DFT results

Compound, Space group, System, Method, Remark, Result
Ba3Zn6Si4TeO20, C2/m, hole transport, r²SCAN with spin–orbit coupling, -, Seebeck coefficient α for a doping density of 1e+18/cm³ at 300 K 670 μV/K; Seebeck coefficient α for a doping density of 1e+19/cm³ at 300 K 472 μV/K; Seebeck coefficient α for a doping density of 1e+20/cm³ at 300 K 275 μV/K; Seebeck coefficient α for a doping density of 1e+21/cm³ at 300 K 86 μV/K
half-Heusler TiIrAs, -, mobile electrons, HSE06 with spin–orbit coupling, -, Seebeck coefficient α for a doping density of 1e+18/cm³ at 300 K -344 μV/K; Seebeck coefficient α for a doping density of 1e+19/cm³ at 300 K -164 μV/K; Seebeck coefficient α for a doping density of 1e+20/cm³ at 300 K -95 μV/K; Seebeck coefficient α for a doping density of 1e+21/cm³ at 300 K -79 μV/K
MgIn2GeN4, I-42m, hole transport, r²SCAN with spin–orbit coupling, "The undoped crystal's own electrons and holes change the coefficient by 10 μV/K or more up to 10¹⁸ per cm³ at 900 K, and the second set's often at heavier doping and lower temperature too. Those values hang on the gap, and on giving electrons and holes the same relaxation time. r2SCAN usually makes a gap too narrow. HSE06 gives these bands a gap of 1.94 eV", Seebeck coefficient α for a doping density of 1e+18/cm³ at 300 K 595 μV/K; Seebeck coefficient α for a doping density of 1e+19/cm³ at 300 K 398 μV/K; Seebeck coefficient α for a doping density of 1e+20/cm³ at 300 K 212 μV/K; Seebeck coefficient α for a doping density of 1e+21/cm³ at 300 K 102 μV/K
Ag2HgGeTe2S2, C2, hole transport, HSE06 with spin–orbit coupling, -, Seebeck coefficient α for a doping density of 1e+18/cm³ at 300 K 403 μV/K; Seebeck coefficient α for a doping density of 1e+19/cm³ at 300 K 220 μV/K; Seebeck coefficient α for a doping density of 1e+20/cm³ at 300 K 120 μV/K; Seebeck coefficient α for a doping density of 1e+21/cm³ at 300 K 67 μV/K
CaBe2P2, P-3m1, hole transport, r²SCAN with spin–orbit coupling, "The undoped crystal's own electrons and holes change the coefficient by 10 μV/K or more up to 10¹⁸ per cm³ at 900 K, and the second set's often at heavier doping and lower temperature too. Those values hang on the gap, and on giving electrons and holes the same relaxation time. r2SCAN usually makes a gap too narrow. HSE06 gives these bands a gap of 1.36 eV", Seebeck coefficient α for a doping density of 1e+18/cm³ at 300 K 432 μV/K; Seebeck coefficient α for a doping density of 1e+19/cm³ at 300 K 245 μV/K; Seebeck coefficient α for a doping density of 1e+20/cm³ at 300 K 93 μV/K; Seebeck coefficient α for a doping density of 1e+21/cm³ at 300 K 26 μV/K
PbSn3Te4, Pm-3m, mobile electrons, r²SCAN with spin–orbit coupling, "The undoped crystal's own electrons and holes change the coefficient by 10 μV/K or more up to 10¹⁹ per cm³ at 300 K, up to 10²⁰ at 600 K and up to 10²⁰ at 900 K, and the second set's often at heavier doping and lower temperature too. Those values, of which some even have their sign reversed, hang on the overlap, and on giving electrons and holes the same relaxation time. r2SCAN can close a real gap. HSE06 gives these bands no gap", Seebeck coefficient α for a doping density of 1e+18/cm³ at 300 K -5 μV/K; Seebeck coefficient α for a doping density of 1e+19/cm³ at 300 K -30 μV/K; Seebeck coefficient α for a doping density of 1e+20/cm³ at 300 K -45 μV/K; Seebeck coefficient α for a doping density of 1e+21/cm³ at 300 K -48 μV/K
Ba3W2O9, R-3c, mobile electrons, HSE06 with spin–orbit coupling, -, Seebeck coefficient α for a doping density of 1e+18/cm³ at 300 K -725 μV/K; Seebeck coefficient α for a doping density of 1e+19/cm³ at 300 K -527 μV/K; Seebeck coefficient α for a doping density of 1e+20/cm³ at 300 K -328 μV/K; Seebeck coefficient α for a doping density of 1e+21/cm³ at 300 K -126 μV/K
Li(NH3)B3H8, Cc, mobile electrons, r²SCAN with spin–orbit coupling, -, Seebeck coefficient α for a doping density of 1e+18/cm³ at 300 K -578 μV/K; Seebeck coefficient α for a doping density of 1e+19/cm³ at 300 K -382 μV/K; Seebeck coefficient α for a doping density of 1e+20/cm³ at 300 K -201 μV/K; Seebeck coefficient α for a doping density of 1e+21/cm³ at 300 K -76 μV/K
BaZrWO6, P-31c, hole transport, HSE06 with spin–orbit coupling, -, Seebeck coefficient α for a doping density of 1e+18/cm³ at 300 K 524 μV/K; Seebeck coefficient α for a doping density of 1e+19/cm³ at 300 K 328 μV/K; Seebeck coefficient α for a doping density of 1e+20/cm³ at 300 K 154 μV/K; Seebeck coefficient α for a doping density of 1e+21/cm³ at 300 K 76 μV/K
YAgSeS, P21, mobile electrons, HSE06 with spin–orbit coupling, -, Seebeck coefficient α for a doping density of 1e+18/cm³ at 300 K -390 μV/K; Seebeck coefficient α for a doping density of 1e+19/cm³ at 300 K -202 μV/K; Seebeck coefficient α for a doping density of 1e+20/cm³ at 300 K -71 μV/K; Seebeck coefficient α for a doping density of 1e+21/cm³ at 300 K -50 μV/K
BaMg3TiN4, Cm, mobile electrons, HSE06 with spin–orbit coupling, -, Seebeck coefficient α for a doping density of 1e+18/cm³ at 300 K -610 μV/K; Seebeck coefficient α for a doping density of 1e+19/cm³ at 300 K -414 μV/K; Seebeck coefficient α for a doping density of 1e+20/cm³ at 300 K -231 μV/K; Seebeck coefficient α for a doping density of 1e+21/cm³ at 300 K -88 μV/K
Cu4TiSe4, I-42m, mobile electrons, r²SCAN with spin–orbit coupling, "The undoped crystal's own electrons and holes change the coefficient by 10 μV/K or more up to 10¹⁸ per cm³ at 900 K, and the second set's often at heavier doping and lower temperature too. Those values hang on the gap, and on giving electrons and holes the same relaxation time. r2SCAN usually makes a gap too narrow. HSE06 gives these bands a gap of 2.05 eV", Seebeck coefficient α for a doping density of 1e+18/cm³ at 300 K -616 μV/K; Seebeck coefficient α for a doping density of 1e+19/cm³ at 300 K -419 μV/K; Seebeck coefficient α for a doping density of 1e+20/cm³ at 300 K -228 μV/K; Seebeck coefficient α for a doping density of 1e+21/cm³ at 300 K -77 μV/K
Bi3SbTe6, P21/m, mobile electrons, r²SCAN with spin–orbit coupling, "The undoped crystal's own electrons and holes change the coefficient by 10 μV/K or more up to 10¹⁹ per cm³ at 600 K and up to 10²⁰ at 900 K, and the second set's often at heavier doping and lower temperature too. Those values hang on the gap, and on giving electrons and holes the same relaxation time. r2SCAN usually makes a gap too narrow. HSE06 gives these bands a gap of 0.48 eV", Seebeck coefficient α for a doping density of 1e+18/cm³ at 300 K -507 μV/K; Seebeck coefficient α for a doping density of 1e+19/cm³ at 300 K -312 μV/K; Seebeck coefficient α for a doping density of 1e+20/cm³ at 300 K -127 μV/K; Seebeck coefficient α for a doping density of 1e+21/cm³ at 300 K -26 μV/K
cesium uranate (Cs2UO4), I4/mmm, mobile electrons, r²SCAN with spin–orbit coupling, "The undoped crystal's own electrons and holes change the coefficient by 10 μV/K or more up to 10¹⁸ per cm³ at 900 K, and the second set's often at heavier doping and lower temperature too. Those values hang on the gap, and on giving electrons and holes the same relaxation time. r2SCAN usually makes a gap too narrow. HSE06 gives these bands a gap of 3.00 eV; The electrons are so heavy that they may hop rather than move in bands, which the calculation assumes", Seebeck coefficient α for a doping density of 1e+18/cm³ at 300 K -729 μV/K; Seebeck coefficient α for a doping density of 1e+19/cm³ at 300 K -531 μV/K; Seebeck coefficient α for a doping density of 1e+20/cm³ at 300 K -334 μV/K; Seebeck coefficient α for a doping density of 1e+21/cm³ at 300 K -151 μV/K
PbFCl-type praseodymium oxychloride, -, hole transport, hybrid DFT (HSE06), -, Seebeck coefficient α for a doping density of 1e+18/cm³ at 300 K 772 μV/K; Seebeck coefficient α for a doping density of 1e+19/cm³ at 300 K 573 μV/K; Seebeck coefficient α for a doping density of 1e+20/cm³ at 300 K 376 μV/K; Seebeck coefficient α for a doping density of 1e+21/cm³ at 300 K 184 μV/K
strontium metaniobate (SrNb2O6), Pbam, mobile electrons, HSE06 with spin–orbit coupling, -, Seebeck coefficient α for a doping density of 1e+18/cm³ at 300 K -498 μV/K; Seebeck coefficient α for a doping density of 1e+19/cm³ at 300 K -302 μV/K; Seebeck coefficient α for a doping density of 1e+20/cm³ at 300 K -128 μV/K; Seebeck coefficient α for a doping density of 1e+21/cm³ at 300 K -34 μV/K
K2ZnSb(SH)S3, P-1, hole transport, r²SCAN with spin–orbit coupling, -, Seebeck coefficient α for a doping density of 1e+18/cm³ at 300 K 686 μV/K; Seebeck coefficient α for a doping density of 1e+19/cm³ at 300 K 488 μV/K; Seebeck coefficient α for a doping density of 1e+20/cm³ at 300 K 293 μV/K; Seebeck coefficient α for a doping density of 1e+21/cm³ at 300 K 111 μV/K
YScWO6, P-31c, hole transport, HSE06 with spin–orbit coupling, -, Seebeck coefficient α for a doping density of 1e+18/cm³ at 300 K 795 μV/K; Seebeck coefficient α for a doping density of 1e+19/cm³ at 300 K 597 μV/K; Seebeck coefficient α for a doping density of 1e+20/cm³ at 300 K 399 μV/K; Seebeck coefficient α for a doping density of 1e+21/cm³ at 300 K 206 μV/K
hafnium disulfide (HfS2), Fd-3m, hole transport, r²SCAN with spin–orbit coupling, "The undoped crystal's own electrons and holes change the coefficient by 10 μV/K or more up to 10¹⁸ per cm³ at 900 K, and the second set's often at heavier doping and lower temperature too. Those values hang on the gap, and on giving electrons and holes the same relaxation time. r2SCAN usually makes a gap too narrow. HSE06 gives these bands a gap of 1.37 eV", Seebeck coefficient α for a doping density of 1e+18/cm³ at 300 K 536 μV/K; Seebeck coefficient α for a doping density of 1e+19/cm³ at 300 K 340 μV/K; Seebeck coefficient α for a doping density of 1e+20/cm³ at 300 K 164 μV/K; Seebeck coefficient α for a doping density of 1e+21/cm³ at 300 K 68 μV/K
Cs2Cd(SeO3)2, R-3m, hole transport, r²SCAN with spin–orbit coupling, "The holes are so heavy that they may hop rather than move in bands, which the calculation assumes", Seebeck coefficient α for a doping density of 1e+18/cm³ at 300 K 840 μV/K; Seebeck coefficient α for a doping density of 1e+19/cm³ at 300 K 641 μV/K; Seebeck coefficient α for a doping density of 1e+20/cm³ at 300 K 443 μV/K; Seebeck coefficient α for a doping density of 1e+21/cm³ at 300 K 243 μV/K
rock-salt thulium antimonide, -, mobile electrons, r²SCAN with spin–orbit coupling, "The undoped crystal's own electrons and holes change the coefficient by 10 μV/K or more up to 10²⁰ per cm³ at 300 K, up to 10²¹ at 600 K and up to 10²¹ at 900 K, and the second set's often at heavier doping and lower temperature too. Those values hang on the overlap, and on giving electrons and holes the same relaxation time. r2SCAN can close a real gap. In the DFT code and without spin-orbit coupling, HSE06 gives these bands no gap", Seebeck coefficient α for a doping density of 1e+18/cm³ at 300 K -7 μV/K; Seebeck coefficient α for a doping density of 1e+19/cm³ at 300 K -7 μV/K; Seebeck coefficient α for a doping density of 1e+20/cm³ at 300 K -7 μV/K; Seebeck coefficient α for a doping density of 1e+21/cm³ at 300 K -10 μV/K
LaAgSnTe3, P21/m, mobile electrons, r²SCAN with spin–orbit coupling, "The undoped crystal's own electrons and holes change the coefficient by 10 μV/K or more up to 10¹⁸ per cm³ at 900 K, and the second set's often at heavier doping and lower temperature too. Those values hang on the gap, and on giving electrons and holes the same relaxation time. r2SCAN usually makes a gap too narrow. HSE06 gives these bands a gap of 1.10 eV", Seebeck coefficient α for a doping density of 1e+18/cm³ at 300 K -503 μV/K; Seebeck coefficient α for a doping density of 1e+19/cm³ at 300 K -311 μV/K; Seebeck coefficient α for a doping density of 1e+20/cm³ at 300 K -155 μV/K; Seebeck coefficient α for a doping density of 1e+21/cm³ at 300 K -39 μV/K
cubic antiperovskite Mg3AsN, -, mobile electrons, HSE06 with spin–orbit coupling, -, Seebeck coefficient α for a doping density of 1e+18/cm³ at 300 K -490 μV/K; Seebeck coefficient α for a doping density of 1e+19/cm³ at 300 K -295 μV/K; Seebeck coefficient α for a doping density of 1e+20/cm³ at 300 K -127 μV/K; Seebeck coefficient α for a doping density of 1e+21/cm³ at 300 K -34 μV/K
barite-type barium tetrafluoroberyllate, -, hole transport, r²SCAN with spin–orbit coupling, "The holes are so heavy that they may hop rather than move in bands, which the calculation assumes", Seebeck coefficient α for a doping density of 1e+18/cm³ at 300 K 834 μV/K; Seebeck coefficient α for a doping density of 1e+19/cm³ at 300 K 636 μV/K; Seebeck coefficient α for a doping density of 1e+20/cm³ at 300 K 438 μV/K; Seebeck coefficient α for a doping density of 1e+21/cm³ at 300 K 244 μV/K
Ca3As2P, P-62m, mobile electrons, r²SCAN with spin–orbit coupling, "The undoped crystal's own electrons and holes change the coefficient by 10 μV/K or more up to 10¹⁹ per cm³ at 300 K, up to 10¹⁹ at 600 K and up to 10²⁰ at 900 K, and the second set's often at heavier doping and lower temperature too. Those values hang on the gap, and on giving electrons and holes the same relaxation time. r2SCAN usually makes a gap too narrow. HSE06 gives these bands a gap of 0.37 eV", Seebeck coefficient α for a doping density of 1e+18/cm³ at 300 K -236 μV/K; Seebeck coefficient α for a doping density of 1e+19/cm³ at 300 K -259 μV/K; Seebeck coefficient α for a doping density of 1e+20/cm³ at 300 K -119 μV/K; Seebeck coefficient α for a doping density of 1e+21/cm³ at 300 K -28 μV/K
LiTbO2, Pnma, electrons, r²SCAN with spin–orbit coupling, -, Seebeck coefficient α for a doping density of 1e+18/cm³ at 300 K -544 μV/K; Seebeck coefficient α for a doping density of 1e+19/cm³ at 300 K -350 μV/K; Seebeck coefficient α for a doping density of 1e+20/cm³ at 300 K -179 μV/K; Seebeck coefficient α for a doping density of 1e+21/cm³ at 300 K -60 μV/K
Ag2GaBO4, I-4, mobile electrons, r²SCAN with spin–orbit coupling, "The undoped crystal's own electrons and holes change the coefficient by 10 μV/K or more up to 10¹⁸ per cm³ at 900 K, and the second set's often at heavier doping and lower temperature too. Those values hang on the gap, and on giving electrons and holes the same relaxation time. r2SCAN usually makes a gap too narrow. HSE06 gives these bands a gap of 2.03 eV", Seebeck coefficient α for a doping density of 1e+18/cm³ at 300 K -346 μV/K; Seebeck coefficient α for a doping density of 1e+19/cm³ at 300 K -163 μV/K; Seebeck coefficient α for a doping density of 1e+20/cm³ at 300 K -47 μV/K
Sr6TeSe3S2, C2/m, mobile electrons, r²SCAN with spin–orbit coupling, -, Seebeck coefficient α for a doping density of 1e+18/cm³ at 300 K -490 μV/K; Seebeck coefficient α for a doping density of 1e+19/cm³ at 300 K -295 μV/K; Seebeck coefficient α for a doping density of 1e+20/cm³ at 300 K -122 μV/K; Seebeck coefficient α for a doping density of 1e+21/cm³ at 300 K -26 μV/K
KBPO4F, Cc, hole transport, HSE06 with spin–orbit coupling, "The holes are so heavy that they may hop rather than move in bands, which the calculation assumes", Seebeck coefficient α for a doping density of 1e+18/cm³ at 300 K 821 μV/K; Seebeck coefficient α for a doping density of 1e+19/cm³ at 300 K 623 μV/K; Seebeck coefficient α for a doping density of 1e+20/cm³ at 300 K 424 μV/K; Seebeck coefficient α for a doping density of 1e+21/cm³ at 300 K 224 μV/K
β-BBO (BBO), -, mobile electrons, r²SCAN with spin–orbit coupling, -, Seebeck coefficient α for a doping density of 1e+18/cm³ at 300 K -412 μV/K; Seebeck coefficient α for a doping density of 1e+19/cm³ at 300 K -220 μV/K; Seebeck coefficient α for a doping density of 1e+20/cm³ at 300 K -72 μV/K
NbIrS4, Pmn21, electrons, r²SCAN with spin–orbit coupling, "The undoped crystal's own electrons and holes change the coefficient by 10 μV/K or more up to 10¹⁸ per cm³ at 300 K, up to 10¹⁹ at 600 K and up to 10²⁰ at 900 K, and the second set's often at heavier doping and lower temperature too. Those values hang on the gap, and on giving electrons and holes the same relaxation time. r2SCAN usually makes a gap too narrow. HSE06 gives these bands a gap of 0.85 eV", Seebeck coefficient α for a doping density of 1e+18/cm³ at 300 K -613 μV/K; Seebeck coefficient α for a doping density of 1e+19/cm³ at 300 K -428 μV/K; Seebeck coefficient α for a doping density of 1e+20/cm³ at 300 K -234 μV/K; Seebeck coefficient α for a doping density of 1e+21/cm³ at 300 K -62 μV/K
barium metavanadate (BaV2O6), C222, hole transport, HSE06 with spin–orbit coupling, -, Seebeck coefficient α for a doping density of 1e+18/cm³ at 300 K 662 μV/K; Seebeck coefficient α for a doping density of 1e+19/cm³ at 300 K 463 μV/K; Seebeck coefficient α for a doping density of 1e+20/cm³ at 300 K 266 μV/K; Seebeck coefficient α for a doping density of 1e+21/cm³ at 300 K 80 μV/K